Relaxed structures from a DFT study of Ta on Al's site in Al2SbAs (P-4m2)

They can include metastable forms and reference structures, such as a clean host or a free molecule. Learned potentials proposed many of the starting structures, and made any amorphous part.

A periodic cell (Al23As12Sb12Ta, charge +2), relaxed in HSE06 with forces of up to 0.16 eV/Å left:
48
Lattice="-4.1789 -8.3578 -5.9181 4.1789 -8.3578 5.9181 -8.3578 4.1789 5.9181" pbc="T T T"
As -6.324 -6.27 -2.967
Al -2.148 -12.556 -1.623
Al -6.266 -8.417 -1.582
Al -2.099 -8.412 -1.557
Al -6.259 -4.131 -1.583
Al -2.101 -4.117 -1.561
Sb -4.19 -8.35 0.004
Sb -8.355 -4.202 0
Sb -4.187 -4.195 0.01
Al -8.276 -2.09 1.545
Al -4.182 -10.441 1.58
Al -8.344 -6.292 1.585
Al -4.178 -6.277 1.604
Al -0.009 -6.266 1.592
Al -4.186 -2.102 1.589
Ta 0.009 -14.621 1.694
Al -0.005 -10.429 1.659
Al 0.004 -2.1 1.656
As -6.277 -10.443 2.933
As -2.099 -2.103 2.949
As -2.108 -10.437 2.959
As -10.421 -6.277 2.961
As -6.275 -6.278 2.958
As -2.086 -6.272 2.95
As -10.379 -2.089 2.97
As -6.256 -2.097 2.971
Al -6.208 -12.518 4.268
Al -6.207 -8.372 4.282
Al -2.092 -8.346 4.311
Al 2.034 -8.33 4.294
Al -6.263 -4.192 4.313
Al -2.1 -4.191 4.305
Al -6.267 -0.002 4.312
Sb -8.345 -12.5 5.919
Sb -8.35 -8.378 5.917
Sb -0.013 -8.377 5.921
Sb -4.168 -8.341 5.923
Sb -8.348 -4.194 5.917
Sb -4.179 -4.177 5.901
Sb -0.02 -4.166 5.914
Sb -8.352 0.02 5.916
Sb -4.181 -0.001 5.903
Al -0.085 -6.267 7.457
Al -4.184 -6.246 7.493
Al -4.179 -2.095 7.478
As -2.115 -6.267 8.882
As -6.252 -6.249 8.881
As -6.257 -2.084 8.856

A periodic cell (Al23As12Sb12Ta, charge +1, net moment 1 μB), relaxed in HSE06:
48
Lattice="-4.1789 -8.3578 -5.9181 4.1789 -8.3578 5.9181 -8.3578 4.1789 5.9181" pbc="T T T"
As -6.381 -6.28 -2.951
Al -2.102 -12.551 -1.603
Al -6.278 -8.411 -1.593
Al -2.083 -8.394 -1.571
Al -6.276 -4.144 -1.601
Al -2.083 -4.129 -1.568
Sb 0.006 -16.676 0.023
Sb -4.187 -8.35 -0.01
Sb -8.362 -4.191 -0.005
Sb -4.188 -4.192 -0.011
Al -0.005 -10.453 1.613
Al -4.189 -10.444 1.573
Al -8.347 -6.28 1.587
Al -4.179 -6.273 1.592
Al 0.001 -6.266 1.592
Al -8.274 -2.085 1.551
Al -4.168 -2.097 1.575
Al 0.02 -2.08 1.617
Ta 0.005 -14.622 1.758
As -6.278 -10.444 2.937
As -2.106 -10.44 2.942
As -2.086 -6.271 2.945
As -2.085 -2.106 2.939
As 2.089 -10.432 2.962
As -10.422 -6.276 2.966
As -6.269 -6.276 2.955
As -10.331 -2.082 2.989
As -6.235 -2.094 2.958
Al -6.253 -12.516 4.293
Al -6.247 -8.37 4.297
Al -2.095 -8.354 4.301
Al 2.074 -8.339 4.311
Al -6.263 -4.186 4.311
Al -2.097 -4.187 4.302
Al -6.268 -0.003 4.311
Sb -8.341 -8.392 5.937
Sb -0.011 -8.367 5.906
Sb -4.174 -8.344 5.909
Sb -8.346 -4.185 5.923
Sb -4.177 -4.18 5.905
Sb -0.012 -4.172 5.904
Sb -8.345 0.013 5.927
Sb -4.183 -0.005 5.913
Al -4.201 -6.257 7.499
Al -0.098 -6.267 7.466
Al -4.188 -2.096 7.492
As -2.133 -6.263 8.883
As -6.261 -2.086 8.873

A periodic cell (Al23As12Sb12Ta, net moment 2 μB), relaxed in HSE06 with forces of up to 0.15 eV/Å left:
48
Lattice="-4.1789 -8.3578 -5.9181 4.1789 -8.3578 5.9181 -8.3578 4.1789 5.9181" pbc="T T T"
As -6.377 -6.27 -2.921
Al -2.093 -12.532 -1.614
Al -6.291 -8.379 -1.595
Al -2.064 -8.371 -1.574
Al -6.298 -4.162 -1.594
Al -2.071 -4.158 -1.574
Sb -4.184 -8.354 -0.017
Sb -8.37 -4.17 0.013
Sb -4.187 -4.18 -0.018
Sb 0.012 -4.163 0.023
Al -0.007 -10.477 1.596
Al -4.189 -10.444 1.572
Al -8.355 -6.268 1.591
Al -4.173 -6.265 1.573
Al 0.006 -6.268 1.592
Al -8.31 -2.08 1.594
Al -4.168 -2.095 1.578
Al 0.015 -2.06 1.599
Ta 0 -14.617 1.707
As -6.271 -10.447 2.945
As -2.104 -10.447 2.945
As -6.258 -6.264 2.941
As -2.087 -6.271 2.946
As -2.084 -2.095 2.946
As 2.081 -10.457 2.951
As -10.438 -6.258 2.961
As 2.087 -6.273 2.967
As -10.344 -2.086 3.017
As -6.236 -2.09 2.964
Al -6.259 -12.538 4.295
Al -6.255 -8.354 4.294
Al -2.096 -8.36 4.305
Al 2.082 -8.37 4.303
Al -6.264 -4.184 4.316
Al -2.091 -4.181 4.305
Al -6.265 0.001 4.323
Sb -8.35 -8.369 5.886
Sb -4.178 -8.355 5.912
Sb -0.005 -8.366 5.902
Sb -8.341 -4.193 5.94
Sb -4.175 -4.178 5.912
Sb -0.002 -4.18 5.905
Sb -4.182 -0.008 5.933
Al -4.198 -6.266 7.502
Al -0.057 -6.274 7.487
Al -4.191 -2.099 7.513
As -2.115 -6.276 8.868
Sb -4.173 -4.164 11.808

A periodic cell (Al23As12Sb12Ta, charge -1, net moment 3 μB), relaxed in HSE06:
48
Lattice="-4.1789 -8.3578 -5.9181 4.1789 -8.3578 5.9181 -8.3578 4.1789 5.9181" pbc="T T T"
Ta -4.018 -6.265 -4.145
As -6.315 -6.27 -2.967
Al -2.105 -12.527 -1.661
Al -2.07 -8.377 -1.566
Al -6.29 -8.332 -1.602
Al -6.302 -4.205 -1.606
Al -2.085 -4.149 -1.563
Sb -0.053 -12.613 -0.055
Sb -8.367 -8.356 0.015
Sb -4.188 -8.352 -0.005
Sb 0.012 -8.399 0.034
Sb -8.386 -4.163 0
Sb -4.198 -4.177 -0.004
Sb 0.006 -4.138 0.035
Al -4.185 -10.456 1.573
Al -0.023 -10.54 1.565
Al -8.367 -6.252 1.588
Al -4.175 -6.264 1.587
Al -0.008 -6.268 1.567
Al -8.278 -2.081 1.588
Al -4.15 -2.082 1.586
Al 0.003 -2.001 1.567
As -6.272 -10.451 2.94
As 2.053 -10.488 2.929
As 2.066 -6.278 2.933
As -10.458 -6.23 2.94
As -2.103 -10.467 2.952
As -6.267 -6.266 2.951
As -2.086 -6.269 2.956
As -6.218 -2.085 2.972
As -2.073 -2.075 2.963
As -10.215 -2.081 3.111
Al -6.311 -12.539 4.313
Al -6.293 -8.361 4.31
Al -2.084 -8.371 4.309
Al 2.063 -8.384 4.259
Al -6.272 -4.182 4.327
Al -2.073 -4.172 4.317
Al -6.28 0.013 4.33
Sb -4.181 -8.361 5.896
Sb 0.007 -8.355 5.907
Sb 4.11 -8.282 5.868
Sb -4.172 -4.184 5.912
Sb 0.017 -4.196 5.91
Al -4.214 -6.28 7.503
Al -0.031 -6.277 7.522
Al -4.196 -2.095 7.508
As -2.135 -6.27 8.865

A periodic cell (Al23As12Sb12Ta, charge -2, net moment 2 μB), relaxed in HSE06 with forces of up to 0.18 eV/Å left:
48
Lattice="-4.1789 -8.3578 -5.9181 4.1789 -8.3578 5.9181 -8.3578 4.1789 5.9181" pbc="T T T"
Ta -4.2 -5.998 -3.774
As -6.518 -6.496 -2.966
Al -5.678 -4.275 -1.973
Al -2.666 -4.309 -1.984
Al -2.031 -12.542 -1.607
Al -2.037 -8.435 -1.63
Al -6.315 -8.462 -1.515
Sb -8.056 -4.255 -0.246
Sb -0.266 -4.115 -0.159
Sb -4.137 -12.528 0.021
Sb -4.15 -8.316 -0.015
Sb -0.001 -12.53 0.068
Sb 0.052 -16.454 0.153
Sb -4.158 -4.122 0.192
Al -8.308 -6.213 1.518
Al -0.004 -6.133 1.522
Al -8.147 -2.239 1.461
Al 0.029 -2.048 1.488
Al -4.167 -10.417 1.596
Al 0.009 -10.38 1.563
Al -4.151 -6.266 1.648
Al -4.102 -2.03 1.712
As -2.063 -10.399 2.936
As -10.409 -6.303 2.896
As -10.16 -2.284 2.865
As -6.257 -10.452 2.978
As 2.032 -10.4 3
As -6.26 -6.288 2.977
As -2.042 -6.283 2.988
As 2.06 -6.275 2.968
As -6.199 -2.07 3.005
As -1.996 -2.122 3.001
Al -2.061 -8.369 4.344
Al -6.248 -4.178 4.323
Al -2.061 -4.203 4.348
Al -6.228 -12.517 4.431
Al -6.287 -8.372 4.362
Al 2.173 -8.325 4.396
Al -6.376 0.003 4.399
Sb -4.163 -8.389 5.942
Sb -4.166 -4.211 5.948
Sb -8.339 -4.109 5.913
Sb 0.026 -8.354 5.956
Sb -4.238 -0.042 5.971
Al -0.191 -6.258 7.525
Al -4.256 -6.301 7.559
Al -4.195 -2.12 7.56
As -2.205 -6.252 8.951

A periodic cell (Al23As12Sb12Ta, charge -4), relaxed in HSE06:
48
Lattice="-4.1789 -8.3578 -5.9181 4.1789 -8.3578 5.9181 -8.3578 4.1789 5.9181" pbc="T T T"
Al -4.102 -9.642 -3.895
Ta -4.077 -6.874 -3.849
As -6.459 -6.144 -2.972
As -2.029 -10.575 -2.847
Al -5.634 -8.231 -2.03
Al -2.532 -8.276 -1.943
Al -6.32 -4.164 -1.558
Al -2 -12.666 -1.518
Al -1.939 -4.075 -1.484
Sb -8.114 -8.366 -0.143
Sb -0.244 -8.401 -0.134
Sb -4.167 -4.239 -0.01
Sb -8.419 -4.208 0.069
Sb -0.004 -12.921 0.238
Sb -4.165 -8.396 0.15
Sb 0.062 -3.925 0.205
Al -0.027 -6.257 1.416
Al -0.051 -10.548 1.453
Al -8.402 -6.403 1.589
Al -8.25 -2.081 1.605
Al -4.133 -2.144 1.607
Al -4.195 -10.485 1.66
Al -4.209 -6.293 1.665
As 2.011 -10.477 2.903
As -2.066 -6.272 2.941
As 2.022 -6.285 2.892
As -6.3 -10.469 2.96
As -2.078 -10.465 2.976
As -6.314 -6.311 3.02
As -2.092 -2.151 2.975
As -6.201 -2.104 3
As -10.183 -1.901 3.046
Al 2.033 -8.369 4.192
Al -6.276 -12.572 4.266
Al -2.075 -8.354 4.285
Al -2.123 -4.197 4.311
Al -6.369 -8.424 4.416
Al -6.37 -4.202 4.379
Al -6.258 -0.037 4.48
Sb -4.161 -8.367 5.893
Sb 0.016 -8.399 5.906
Sb -4.218 -4.191 5.937
Sb -0.019 -4.184 5.909
Al -4.225 -6.286 7.527
Al -0.1 -6.283 7.481
Al -4.216 -2.015 7.458
As -2.136 -6.342 8.888
Sb -4.231 -4.253 11.604

A periodic cell (Al23As12Sb12Ta, charge -3, net moment 1 μB), relaxed in HSE06 with forces of up to 0.11 eV/Å left:
48
Lattice="-4.1789 -8.3578 -5.9181 4.1789 -8.3578 5.9181 -8.3578 4.1789 5.9181" pbc="T T T"
Al -4.125 -9.609 -3.798
Ta -4.117 -6.856 -3.775
As -6.474 -6.129 -2.96
Al -5.914 -8.32 -1.949
Al -2.334 -8.339 -1.899
Al -6.329 -4.126 -1.571
Al -1.983 -12.675 -1.518
Al -1.943 -4.071 -1.473
Sb -8.158 -8.37 -0.157
Sb -0.168 -8.397 -0.111
Sb -4.154 -8.355 0.04
Sb -4.179 -4.228 -0.025
Sb -8.412 -4.2 0.063
Sb 0.064 -3.908 0.209
Sb 0.002 -12.908 0.252
Al -0.01 -6.235 1.43
Al -0.038 -10.544 1.48
Al -4.19 -10.452 1.588
Al -8.366 -6.388 1.57
Al -4.202 -6.295 1.636
Al -8.258 -2.091 1.614
Al -4.156 -2.14 1.584
As -6.28 -10.461 2.934
As 2.024 -10.471 2.924
As -2.095 -10.441 2.945
As -2.064 -6.288 2.924
As -10.363 -6.427 3.037
As -6.298 -6.33 3.006
As -2.116 -2.205 2.952
As -6.206 -2.105 2.992
As -10.206 -1.904 3.053
Al 2.046 -8.363 4.217
Al -6.274 -12.553 4.28
Al -2.085 -8.354 4.284
Al -6.336 -4.213 4.347
Al -2.117 -4.236 4.31
Al -6.365 -8.433 4.414
Al -6.29 -0.033 4.447
Sb -4.168 -8.377 5.903
Sb 0.007 -8.386 5.905
Sb -4.207 -4.207 5.926
Sb -0.006 -4.195 5.899
Al -4.186 -2.04 7.441
Al -4.231 -6.291 7.525
Al -0.122 -6.283 7.487
As -6.298 -2.108 8.801
As -2.153 -6.322 8.894
Sb -4.224 -4.203 11.679

A periodic cell (Al23As12Sb12Ta, charge +2), relaxed in DD-RSH-CAM with forces of up to 0.17 eV/Å left:
48
Lattice="-4.1789 -8.3578 -5.9181 4.1789 -8.3578 5.9181 -8.3578 4.1789 5.9181" pbc="T T T"
As -6.329 -6.27 -2.965
Al -2.149 -12.556 -1.624
Al -6.266 -8.416 -1.583
Al -2.099 -8.411 -1.558
Al -6.259 -4.131 -1.585
Al -2.101 -4.118 -1.563
Sb -4.19 -8.35 0.004
Sb -8.355 -4.203 0.001
Sb -4.187 -4.195 0.009
Al -8.274 -2.09 1.546
Al -4.182 -10.441 1.58
Al -8.344 -6.292 1.586
Al -4.178 -6.277 1.605
Al -0.009 -6.266 1.594
Al -4.185 -2.103 1.589
Ta 0.009 -14.62 1.699
Al -0.005 -10.431 1.66
Al 0.003 -2.098 1.657
As -6.277 -10.443 2.932
As -2.1 -2.103 2.949
As -2.108 -10.437 2.959
As -10.421 -6.277 2.961
As -6.275 -6.278 2.958
As -2.086 -6.272 2.95
As -10.374 -2.089 2.973
As -6.254 -2.097 2.972
Al -6.207 -12.518 4.267
Al -6.207 -8.372 4.28
Al -2.092 -8.346 4.31
Al 2.034 -8.33 4.293
Al -6.263 -4.193 4.312
Al -2.1 -4.191 4.304
Al -6.267 -0.002 4.311
Sb -8.344 -12.5 5.918
Sb -8.35 -8.377 5.915
Sb -0.013 -8.378 5.921
Sb -4.167 -8.341 5.923
Sb -8.347 -4.195 5.917
Sb -4.179 -4.177 5.9
Sb -0.021 -4.166 5.914
Sb -8.351 0.02 5.916
Sb -4.181 -0.001 5.903
Al -0.087 -6.268 7.458
Al -4.185 -6.246 7.493
Al -4.179 -2.095 7.479
As -2.117 -6.268 8.882
As -6.252 -6.249 8.881
As -6.256 -2.084 8.856

A periodic cell (Al23As12Sb12Ta, charge +1, net moment 1 μB), relaxed in DD-RSH-CAM:
48
Lattice="-4.1789 -8.3578 -5.9181 4.1789 -8.3578 5.9181 -8.3578 4.1789 5.9181" pbc="T T T"
As -6.387 -6.28 -2.951
Al -2.102 -12.55 -1.604
Al -6.279 -8.41 -1.594
Al -2.083 -8.394 -1.572
Al -6.277 -4.145 -1.602
Al -2.083 -4.13 -1.57
Sb 0.008 -16.676 0.023
Sb -4.188 -8.349 -0.011
Sb -8.362 -4.191 -0.005
Sb -4.189 -4.193 -0.011
Al -0.005 -10.454 1.615
Al -4.189 -10.443 1.574
Al -8.347 -6.28 1.587
Al -4.179 -6.273 1.592
Al 0.001 -6.266 1.593
Al -8.271 -2.085 1.552
Al -4.167 -2.097 1.575
Al 0.02 -2.079 1.619
Ta 0.005 -14.621 1.761
As -6.278 -10.444 2.936
As -2.106 -10.44 2.943
As -2.086 -6.271 2.945
As -2.085 -2.106 2.939
As 2.089 -10.433 2.962
As -10.421 -6.275 2.966
As -6.27 -6.276 2.955
As -10.325 -2.083 2.99
As -6.232 -2.095 2.958
Al -6.253 -12.516 4.291
Al -6.247 -8.37 4.295
Al -2.095 -8.354 4.3
Al 2.075 -8.339 4.31
Al -6.264 -4.186 4.31
Al -2.097 -4.187 4.301
Al -6.268 -0.003 4.31
Sb -8.341 -8.391 5.937
Sb -0.011 -8.368 5.906
Sb -4.174 -8.344 5.909
Sb -8.346 -4.186 5.924
Sb -4.177 -4.18 5.905
Sb -0.012 -4.171 5.904
Sb -8.345 0.013 5.927
Sb -4.183 -0.005 5.913
Al -4.203 -6.257 7.499
Al -0.101 -6.267 7.466
Al -4.188 -2.097 7.492
As -2.135 -6.264 8.883
As -6.261 -2.086 8.873

A periodic cell (Al23As12Sb12Ta, net moment 2 μB), relaxed in DD-RSH-CAM with forces of up to 0.15 eV/Å left:
48
Lattice="-4.1789 -8.3578 -5.9181 4.1789 -8.3578 5.9181 -8.3578 4.1789 5.9181" pbc="T T T"
As -6.38 -6.27 -2.92
Al -2.094 -12.532 -1.615
Al -6.292 -8.378 -1.596
Al -2.063 -8.371 -1.574
Al -6.299 -4.163 -1.595
Al -2.07 -4.159 -1.574
Sb -4.185 -8.353 -0.017
Sb -8.371 -4.169 0.014
Sb -4.187 -4.18 -0.019
Sb 0.013 -4.163 0.023
Al -0.007 -10.476 1.599
Al -4.189 -10.444 1.572
Al -8.355 -6.268 1.592
Al -4.173 -6.265 1.573
Al 0.006 -6.268 1.593
Al -8.31 -2.08 1.597
Al -4.167 -2.095 1.578
Al 0.015 -2.06 1.602
Ta 0 -14.617 1.703
As -6.271 -10.447 2.945
As -2.105 -10.448 2.946
As -6.258 -6.264 2.941
As -2.087 -6.27 2.945
As -2.084 -2.094 2.947
As 2.081 -10.458 2.952
As -10.437 -6.258 2.961
As 2.087 -6.273 2.967
As -10.343 -2.086 3.018
As -6.234 -2.09 2.964
Al -6.257 -12.538 4.293
Al -6.254 -8.354 4.293
Al -2.096 -8.36 4.304
Al 2.081 -8.37 4.303
Al -6.264 -4.184 4.315
Al -2.09 -4.181 4.304
Al -6.265 0 4.322
Sb -8.35 -8.364 5.884
Sb -4.177 -8.355 5.912
Sb -0.005 -8.366 5.903
Sb -8.339 -4.194 5.941
Sb -4.174 -4.178 5.912
Sb -0.003 -4.18 5.905
Sb -4.182 -0.009 5.934
Al -4.199 -6.266 7.502
Al -0.059 -6.274 7.488
Al -4.192 -2.099 7.513
As -2.116 -6.276 8.868
Sb -4.173 -4.168 11.806

A periodic cell (Al23As12Sb12Ta, charge -1, net moment 3 μB), relaxed in DD-RSH-CAM with forces of up to 0.16 eV/Å left:
48
Lattice="-4.1789 -8.3578 -5.9181 4.1789 -8.3578 5.9181 -8.3578 4.1789 5.9181" pbc="T T T"
As -2.099 -10.406 -2.972
As -6.318 -6.268 -2.936
Al -2.102 -12.526 -1.665
Al -2.069 -8.367 -1.569
Al -6.283 -8.345 -1.592
Al -6.297 -4.19 -1.593
Al -2.083 -4.155 -1.566
Sb -8.366 -8.356 0.016
Sb -4.181 -8.351 0.001
Sb 0.014 -8.395 0.036
Sb -8.389 -4.16 0.004
Sb -4.19 -4.176 -0.001
Sb 0.006 -4.14 0.038
Al -4.184 -10.456 1.576
Al -0.02 -10.534 1.573
Al -8.368 -6.252 1.592
Al -4.171 -6.261 1.59
Al -0.001 -6.267 1.575
Al -8.303 -2.081 1.601
Al -4.155 -2.084 1.591
Al 0.006 -2.006 1.576
Ta 0.102 -14.624 1.734
As -6.273 -10.452 2.939
As 2.057 -10.49 2.931
As -6.265 -6.262 2.948
As 2.074 -6.281 2.941
As -2.1 -10.464 2.953
As -2.081 -6.27 2.957
As -6.228 -2.083 2.97
As -2.073 -2.078 2.963
As -10.28 -2.08 3.087
Al -6.298 -12.543 4.299
Al -6.283 -8.359 4.298
Al -2.083 -8.37 4.311
Al 2.067 -8.387 4.257
Al -6.272 -4.18 4.323
Al -2.072 -4.175 4.315
Al -6.279 0.011 4.328
Sb -8.399 -8.417 5.851
Sb -4.182 -8.363 5.9
Sb 0.012 -8.358 5.905
Sb 4.126 -8.299 5.857
Sb -4.171 -4.185 5.911
Sb 0.021 -4.195 5.908
Al -4.211 -6.279 7.505
Al -0.021 -6.279 7.519
Al -4.196 -2.096 7.508
As -2.123 -6.276 8.858

A periodic cell (Al23As12Sb12Ta, charge -2, net moment 2 μB), relaxed in DD-RSH-CAM with forces of up to 0.17 eV/Å left:
48
Lattice="-4.1789 -8.3578 -5.9181 4.1789 -8.3578 5.9181 -8.3578 4.1789 5.9181" pbc="T T T"
Ta -4.2 -6.006 -3.771
As -6.525 -6.495 -2.966
Al -5.678 -4.275 -1.974
Al -2.664 -4.311 -1.985
Al -2.029 -12.541 -1.609
Al -2.036 -8.435 -1.632
Al -6.316 -8.461 -1.515
Sb -8.049 -4.257 -0.252
Sb -0.274 -4.113 -0.163
Sb -4.134 -12.527 0.02
Sb -4.149 -8.315 -0.016
Sb -0.003 -12.537 0.072
Sb 0.055 -16.446 0.156
Sb -4.157 -4.122 0.193
Al -8.308 -6.212 1.517
Al -0.004 -6.129 1.522
Al -8.14 -2.241 1.459
Al 0.029 -2.045 1.485
Al -4.168 -10.416 1.597
Al 0.008 -10.38 1.562
Al -4.15 -6.267 1.651
Al -4.1 -2.027 1.715
As -2.064 -10.399 2.936
As -10.41 -6.303 2.893
As -10.155 -2.285 2.861
As -6.258 -10.453 2.979
As 2.03 -10.401 3.003
As -6.261 -6.289 2.977
As -2.04 -6.284 2.989
As 2.059 -6.277 2.969
As -6.197 -2.069 3.007
As -1.993 -2.121 3.001
Al -2.06 -8.369 4.344
Al -6.248 -4.178 4.323
Al -2.061 -4.203 4.348
Al -6.227 -12.517 4.431
Al -6.289 -8.372 4.362
Al 2.177 -8.326 4.396
Al -6.379 0.003 4.4
Sb -4.163 -8.389 5.942
Sb -4.166 -4.212 5.948
Sb -8.34 -4.107 5.914
Sb 0.029 -8.353 5.956
Sb -4.241 -0.042 5.972
Al -0.198 -6.256 7.525
Al -4.259 -6.302 7.561
Al -4.195 -2.121 7.561
As -2.21 -6.252 8.953

A periodic cell (Al23As12Sb12Ta, charge -4), relaxed in DD-RSH-CAM:
48
Lattice="-4.1789 -8.3578 -5.9181 4.1789 -8.3578 5.9181 -8.3578 4.1789 5.9181" pbc="T T T"
Al -4.102 -9.648 -3.893
Ta -4.074 -6.868 -3.85
As -6.457 -6.147 -2.978
As -2.026 -10.576 -2.848
Al -5.635 -8.233 -2.028
Al -2.53 -8.28 -1.94
Al -6.321 -4.167 -1.56
Al -2 -12.668 -1.518
Al -1.938 -4.073 -1.481
Sb -8.104 -8.365 -0.15
Sb -0.249 -8.397 -0.137
Sb -4.167 -4.241 -0.011
Sb -8.421 -4.209 0.069
Sb -0.004 -12.926 0.24
Sb -4.164 -8.394 0.152
Sb 0.064 -3.915 0.211
Al -0.028 -6.253 1.416
Al -0.054 -10.549 1.45
Al -8.398 -6.405 1.586
Al -8.247 -2.082 1.605
Al -4.134 -2.144 1.606
Al -4.196 -10.486 1.661
Al -4.209 -6.29 1.669
As 2.008 -10.48 2.901
As -2.065 -6.271 2.942
As 2.022 -6.285 2.891
As -6.301 -10.468 2.96
As -2.078 -10.467 2.976
As -6.315 -6.311 3.022
As -2.093 -2.151 2.974
As -6.2 -2.103 3.002
As -10.182 -1.9 3.047
Al 2.03 -8.371 4.189
Al -6.278 -12.571 4.266
Al -2.075 -8.354 4.283
Al -2.124 -4.197 4.311
Al -6.37 -8.424 4.415
Al -6.371 -4.201 4.379
Al -6.256 -0.035 4.48
Sb -4.161 -8.367 5.893
Sb 0.016 -8.4 5.905
Sb -4.219 -4.191 5.939
Sb -0.019 -4.183 5.909
Al -4.226 -6.286 7.528
Al -0.103 -6.284 7.481
Al -4.215 -2.012 7.457
As -2.139 -6.342 8.89
Sb -4.235 -4.249 11.609

A periodic cell (Al23As12Sb12Ta, charge -4, net moment 2 μB), relaxed in DD-RSH-CAM with forces of up to 0.10 eV/Å left:
48
Lattice="-4.1789 -8.3578 -5.9181 4.1789 -8.3578 5.9181 -8.3578 4.1789 5.9181" pbc="T T T"
Al -4.097 -9.638 -3.815
Ta -4.081 -6.906 -3.704
As -6.482 -6.122 -2.995
Al -5.895 -8.318 -2
Al -2.302 -8.332 -1.929
Al -6.365 -4.154 -1.58
Al -1.947 -12.705 -1.495
Al -1.941 -4.06 -1.458
Sb -8.135 -8.366 -0.177
Sb -0.17 -8.415 -0.1
Sb -4.141 -8.342 0.016
Sb -4.201 -4.223 -0.035
Sb -8.434 -4.179 0.081
Sb 0.071 -3.886 0.231
Sb 0.017 -12.96 0.286
Al -0.01 -6.232 1.423
Al -0.045 -10.578 1.471
Al -4.197 -10.433 1.573
Al -8.366 -6.389 1.563
Al -4.205 -6.295 1.622
Al -8.257 -2.056 1.626
Al -4.154 -2.133 1.573
As -6.283 -10.457 2.94
As -2.105 -10.452 2.945
As 2.001 -10.478 2.922
As -2.067 -6.297 2.916
As -2.112 -2.22 2.936
As -6.295 -6.323 2.999
As -6.194 -2.101 2.996
As -10.335 -6.455 3.058
As -10.144 -1.884 3.102
Al 2.044 -8.376 4.211
Al -6.316 -12.551 4.307
Al -2.086 -8.361 4.278
Al -2.127 -4.242 4.299
Al -6.388 -8.425 4.422
Al -6.336 -4.213 4.353
Al -6.285 -0.026 4.454
Sb -4.173 -8.367 5.886
Sb 0.002 -8.365 5.904
Sb -4.208 -4.208 5.934
Sb -0.011 -4.182 5.875
Al -4.187 -2.028 7.44
Al -4.245 -6.295 7.532
Al -0.133 -6.25 7.491
As -6.303 -2.116 8.794
As -2.169 -6.315 8.899
Sb -4.265 -4.155 11.69

A periodic cell (Al23As12Sb12Ta, charge -3, net moment 1 μB), relaxed in DD-RSH-CAM:
48
Lattice="-4.1789 -8.3578 -5.9181 4.1789 -8.3578 5.9181 -8.3578 4.1789 5.9181" pbc="T T T"
Al -4.126 -9.61 -3.796
Ta -4.115 -6.85 -3.773
As -6.474 -6.13 -2.965
Al -5.914 -8.321 -1.95
Al -2.332 -8.341 -1.9
Al -6.33 -4.127 -1.573
Al -1.979 -12.676 -1.517
Al -1.94 -4.07 -1.471
Sb -8.152 -8.369 -0.162
Sb -0.172 -8.395 -0.111
Sb -4.153 -8.353 0.039
Sb -4.179 -4.23 -0.027
Sb -8.414 -4.201 0.064
Sb 0.065 -3.895 0.217
Sb 0.002 -12.92 0.258
Al -0.009 -6.231 1.43
Al -0.04 -10.548 1.476
Al -4.19 -10.452 1.589
Al -8.366 -6.39 1.569
Al -4.202 -6.293 1.639
Al -8.254 -2.092 1.614
Al -4.156 -2.141 1.583
As -6.281 -10.46 2.934
As 2.021 -10.474 2.922
As -2.094 -10.442 2.944
As -2.062 -6.289 2.923
As -10.364 -6.428 3.034
As -6.299 -6.33 3.007
As -2.116 -2.207 2.951
As -6.203 -2.104 2.994
As -10.204 -1.903 3.052
Al 2.045 -8.365 4.213
Al -6.274 -12.552 4.278
Al -2.085 -8.355 4.283
Al -6.337 -4.213 4.347
Al -2.117 -4.238 4.311
Al -6.369 -8.433 4.414
Al -6.291 -0.033 4.45
Sb -4.17 -8.378 5.903
Sb 0.008 -8.386 5.904
Sb -4.207 -4.206 5.927
Sb -0.004 -4.195 5.899
Al -4.186 -2.037 7.44
Al -4.232 -6.291 7.526
Al -0.126 -6.284 7.487
As -6.297 -2.108 8.801
As -2.156 -6.323 8.897
Sb -4.226 -4.196 11.682
